First-principles data

With r2SCAN, we obtain for an O atom (bonded to 2 In and 1 Zn; 3.92 Å from the defect) at interstitial H (charge -1; as a hydroxyl; nearest metals Ga at 2.3 Å, In at 2.6 Å, Zn at 3.0 Å, Ga at 3.1 Å and In at 3.1 Å) in low-density a-InGaZnO4 (ρ = 4.75 g/cm³) (remark: such values missed their lab check; a learned potential made the glass; metals trap two of the electrons, and in HSE06 such forms are almost never as stable as charge +1) a ¹⁷O C_Q of 4.95 MHz and an EFG tensor asymmetry of 0.31.